Simulation summary

With r2SCAN+D3(BJ)-ATM, we obtain for HfSi2Ge3N8 (space group C2/m, no. 12) a ΔE_mix vs. R-3m Si3Ge3N8 and R-3m Hf3Ge3N8 of 117.0 meV/atom.